HSE06+D3(BJ) run on C10H14O4Pt (P-1, no. 2), under 4 GPa pressure (remark: doubtful) finished: directional harmonic mean hole mass ⟨1/mh*⟩⁻¹ = 1.272 m0
CHGNet 0.3.0 (machine-learned potential) run on LaSmRh4Si4 (Cmmm, no. 65), under biaxial strain of +0.5% in the (010) plane finished: average in-plane stress (σxx + σyy)/2 (tensile > 0) = 0.597 GPa
DFT-PBEsol run on GaScIn2N4 (I-4m2, no. 119) (remark: doubtful: the gap is so narrow that the bands may be crossed or inverted) finished: theoretical direct gap Eg,dir = 0.588 eV
TASK run on chalcopyrite AgGaSe2 (I-42d) finished: theoretical energy band gap = 1.50 eV; vs lab value: band gap = 1.83 eV